DFT results

* Mn2Fe4CoNi4Pd in Pmm2: HSE03 density of states within about 0.4 eV of the Fermi level 0.393 states/eV per atom, spin polarisation near the Fermi level -45.08 %, largest spin moment on one atom 3.959 μB
* Ba2Mg4Sn3Sb in P-4m2, neutral Sn interstitial, 40-atom cell: DFT-HSE06 (remark: doubtful) density of states within about 0.4 eV of the Fermi level 0.172 states/eV per atom
* Ta2Si in I4/mcm, Bi substituting for Si, 1 in 8: r²SCAN-L density of states within about 0.4 eV of the Fermi level 0.613 states/eV per atom
* AgCu2 in C2/m: DFT-PBEsol density of states within about 0.4 eV of the Fermi level 0.300 states/eV per atom